Computed values

lead bismuth sulfide (PbBi2S4) (R-3m), neutral antisite Pb on the Bi sublattice (Pb_Bi), 28-atom cell, chemical potentials of the pure elements | BEEF-vdW (remark: doubtful: it includes the strain energy of another functional's geometry) | formation energy: 0.44 eV
Ca-Hf-Ir compound Ca2HfIr3 (P63/mmc), neutral vacancy on the Ca sublattice (V_Ca), 36-atom cell, chemical potentials of the pure elements | GGA-PBEsol | formation energy: 2.37 eV